Crystal & Symmetry & Functional & ΔE$_f$ [eV per atom] \\
\hline
AlCo$_2$Zr$_6$ & Immm & r²SCAN & -0.18 \\
SOCl$_2$ (thionyl dichloride) & P2$_1$/c & r2SCAN+rVV10 & -0.70 \\
MoSe$_2$Te$_4$W$_2$ & P3m1 & r2SCAN+rVV10 & -0.27 \\
HIO$_6$Pb$_2$ & P1 & r²SCAN & -0.83 \\
MgPd$_6$Ti & P4/mmm & r²SCAN & -0.58 \\
Cu$_2$RhY$_2$ & C2/m & r²SCAN & -0.44 \\
Ca$_2$Sn$_3$ & Cmce & r²SCAN & -0.49 \\
Ga$_4$Ti$_5$W & P4/mmm & r²SCAN & -0.39 \\
SbSeTeTl & R3m & r2SCAN+rVV10 & -0.31 \\
IrSi$_3$Y$_2$ & P6$_3$/mmc & r²SCAN & -1.01 \\
AlGeV & Fdd2 & r²SCAN & -0.26 \\
BaGe$_2$Li & Pnma & r²SCAN & -0.62 \\
Ni12In3Sb & P4/mmm & r²SCAN & -0.06 \\
F$_8$NiSr$_2$ & C2/m & r2SCAN+U & -3.04 \\
INaO$_6$Pd & P-31c & r²SCAN & -0.70 \\
Cu$_2$PdPt$_9$ & P4/mmm & r²SCAN & -0.11 \\